First-principles data

a shorted capacitor of polar (Pca21) Hf0.5Zr0.5O2 (001) between Ti-ended TiN(111) electrodes (8 cation planes thick, ordered alloy, rock-salt TiN strained to fit the film, abrupt single-domain model, polarization counted from cubic fluorite, with 1/2 O removed and 1/2 N added for each outermost cation at its top interface, polarized away from the top interface) was studied in PBEsol on r²SCAN+rVV10 geometries (remark: not checked against measurements; the film became distorted at an interface; the reference film became distorted at an interface; includes any change in the interface's reconstruction), where its energy change from the stoichiometric interface (relative to O2 and N2 at 0 K, uncorrected) equals 1.88 eV per O replaced.